formula & case & functional & remark & result \\
\hline
non-crystalline Ga-Zn oxide of metal composition Ga:Zn = 1:1 & O atom (of those within 4 Å) whose 1s level changes most at an O vacancy holding one H (charge +1) & LAK ΔSCF on r2SCAN geometries & not checked against measurements; a learned potential made the glass; some sites include a lasting rearrangement of the glass & O 1s XPS BE shift variability between sites (1 SD, n = 24) 0.33 eV \\
non-crystalline InGaZnO$_{4}$ formed by cooling at 3 kelvin per picosecond & hydroxyl's O at an O vacancy holding two H (charge +2) & r2SCAN ΔSCF & a learned potential made the glass; some sites include a lasting rearrangement of the glass & O 1s XPS BE shift variability between sites (1 SD, n = 8) 0.45 eV \\